Calculated properties

Measurements on BaZn2Sn2 (P4/nmm) find a density of 6.63 g/cm³ (CaBe2Ge2 type, measured density).
Q: What does PBE give for BaZn₂Sn₂ (P4/nmm, #129)?
A: The crystallographic density D_x is 6.38 g/cm³, the decomposition energy (negative if stable) is -32 meV/atom, the crystal binding energy relative to isolated atoms is 2.51 eV per atom and the D(E_F) is 0.29 per eV per atom.

Q: What does PBE give for KCuTe (P6₃/mmc, #194)?
A: The crystallographic density D_x is 4.29 g/cm³ and the crystal binding energy relative to isolated atoms is 2.87 eV per atom.

Task: estimate the r²SCAN result for LaSbOSe2 (P-42m).
Answer: crystallographic density D_x 5.78 g/cm³ and crystal binding energy relative to isolated atoms 4.74 eV per atom

Q: What does r²SCAN give for RbAu₃S₂ (P3̄m1, #164)?
A: The crystallographic density D_x is 7.27 g/cm³, the decomposition energy (negative if stable) is -12 meV/atom and the crystal binding energy relative to isolated atoms is 3.35 eV per atom.

In experiments on AgBiSe2 (P-3m1), the density is 7.95 g/cm³ (300 K, X-ray density).
Q: What does r²SCAN give for beta-AgBiSe₂?
A: The crystallographic density D_x is 7.93 g/cm³, the decomposition energy (negative if stable) is -2 meV/atom and the crystal binding energy relative to isolated atoms is 2.87 eV per atom.

Task: estimate the r²SCAN result for LuMn₅Bi₆ (C2/m, #12).
Answer: crystallographic density D_x 9.22 g/cm³, decomposition energy (negative if stable) 47 meV/atom, crystal binding energy relative to isolated atoms 2.99 eV per atom and D(E_F) 0.33 per eV per atom

Task: estimate the PBE result for SmIrGe (Pnma, #62).
Answer: crystallographic density D_x 11.65 g/cm³, decomposition energy (negative if stable) -21 meV/atom and D(E_F) 0.46 per eV per atom

Q: What does HSEsol give for Cs₂Ba₃GeCl₄ (Cmmm, #65)?
A: The crystallographic density D_x is 4.70 g/cm³ and the decomposition energy (negative if stable) is 134 meV/atom.

Q: What does r²SCAN give for Rb₂NaGdCl₆ (P2₁/c, #14)?
A: The crystallographic density D_x is 3.11 g/cm³, the decomposition energy (negative if stable) is -1 meV/atom and the crystal binding energy relative to isolated atoms is 3.85 eV per atom.

Task: estimate the r²SCAN result for Ni₅In₃ (Cmcm, #63).
Answer: crystallographic density D_x 9.27 g/cm³, crystal binding energy relative to isolated atoms 3.92 eV per atom and D(E_F) 0.451 per eV per atom

Task: estimate the r²SCAN result for U₃Os₃Pt₂Si (R3m, #160).
Answer: crystallographic density D_x 17.81 g/cm³, decomposition energy (negative if stable) 63 meV/atom, crystal binding energy relative to isolated atoms 6.85 eV per atom and D(E_F) 0.87 per eV per atom

In experiments on CaMn2O4 (marokite, Pbcm), the density is 4.63 g/cm³ (single crystal, X-ray density).
Task: estimate the r²SCAN result for CaMn₂O₄ (Fdd2, #43).
Answer: crystallographic density D_x 4.29 g/cm³, decomposition energy (negative if stable) 38 meV/atom and crystal binding energy relative to isolated atoms 5.30 eV per atom

Q: What does r²SCAN give for K₂SrSn₄ (Cmc2₁, #36)?
A: The crystallographic density D_x is 4.01 g/cm³ and the crystal binding energy relative to isolated atoms is 2.75 eV per atom.

Q: What does r2SCAN+rVV10 give for Ra₂HgBr₆ (Fm3̄m, #225)?
A: The crystallographic density D_x is 6.44 g/cm³, the decomposition energy (negative if stable) is 95 meV/atom and the crystal binding energy relative to isolated atoms is 3.20 eV per atom.

Q: What does r2SCAN+rVV10 give for MnSiF₆ (R3̄, #148)?
A: The crystallographic density D_x is 3.60 g/cm³, the decomposition energy (negative if stable) is -64 meV/atom and the crystal binding energy relative to isolated atoms is 4.98 eV per atom.

Q: What does r²SCAN give for Co₂Pt (Cmcm, #63)?
A: The crystallographic density D_x is 13.94 g/cm³, the decomposition energy (negative if stable) is 40 meV/atom, the crystal binding energy relative to isolated atoms is 5.13 eV per atom and the D(E_F) is 0.53 per eV per atom.

Q: What does PBE give for α-BaZn₂P₂?
A: The crystallographic density D_x is 5.09 g/cm³, the decomposition energy (negative if stable) is -122 meV/atom and the crystal binding energy relative to isolated atoms is 2.93 eV per atom.

When MnS (Fm-3m) is measured, the cohesive energy is 185 kcal/mol (six-coordinate structure). When MnS (cubic) is measured, the density is 3.99 g/cm³ (298 K).
Q: What does r²SCAN give for MnS (P6₃/mmc, #194)?
A: The crystallographic density D_x is 4.25 g/cm³, the decomposition energy (negative if stable) is 30 meV/atom and the crystal binding energy relative to isolated atoms is 4.18 eV per atom.

Task: estimate the r2SCAN+U result for Cs₂CrVF₆ (C2/m, #12).
Answer: crystallographic density D_x 4.28 g/cm³ and decomposition energy (negative if stable) 70 meV/atom

When In(OH)3 (cubic, Im-3) is measured, the density is 4.4 g/cm³ (298 K).
Task: estimate the r2SCAN+rVV10 result for In(OH)₃ (Cc, #9).
Answer: crystallographic density D_x 4.60 g/cm³, decomposition energy (negative if stable) 20 meV/atom and crystal binding energy relative to isolated atoms 3.99 eV per atom

Q: What does r²SCAN give for YHfAs (I4/mmm, #139)?
A: The crystallographic density D_x is 8.66 g/cm³ and the crystal binding energy relative to isolated atoms is 5.48 eV per atom.

Q: What does r²SCAN give for CaCdZnN₂ (P3m1, #156)?
A: The crystallographic density D_x is 5.82 g/cm³ and the crystal binding energy relative to isolated atoms is 3.18 eV per atom.

Task: estimate the r2SCAN+rVV10 result for Cs₂HBr (R3̄m, #166).
Answer: crystallographic density D_x 3.70 g/cm³, decomposition energy (negative if stable) 40 meV/atom and crystal binding energy relative to isolated atoms 2.48 eV per atom

Task: estimate the r²SCAN result for Sc₇Cl₁₂ (R3, #146).
Answer: crystallographic density D_x 2.82 g/cm³, decomposition energy (negative if stable) 14 meV/atom and crystal binding energy relative to isolated atoms 4.40 eV per atom